DFT results

Within PBEsol on r2SCAN geometries, the recoil ejection of HfBr from the surface of hydroxylated monoclinic HfO2(001), with 7.6 bridging OH per nm², then modified (OH replaced by Br: 5.7 per nm²) (outward normal kick, whole HfBr moiety with shared ligands, anchored by 4 Hf-O, 1 Hf-Br and 1 Br-Hf bonds, Hf 2.67 Å below the highest atom, 1.06 nm² cell, 0 K) (remark: not checked against measurements) is found to have a frozen-atom removal energy (to take neutral HfBr far away with every atom frozen) of 18.66 eV.
The recoil ejection of SiF from the surface of H-capped Si(110) (one H per first-layer Si) functionalized with 4.8 F per nm² by displacement of H (1.25 nm² cell, 0 K, initial velocity along the outward normal given to the whole SiF unit, which is anchored by 3 Si-Si bonds and whose Si sits 1.29 Å below the top atom) was studied in PBEsol on r2SCAN geometries (remark: the same calculation in r2SCAN missed its lab check on differences between elements' cohesive energies), where its frozen-atom removal energy (to take neutral SiF far away with every atom frozen) equals 6.51 eV.